Formula  Symmetry  Theory  Mean radius of the first coordination shell around the sodium site [angstrom]
In3Na5O4  Pm, #6  DFT (PBEsol)  2.359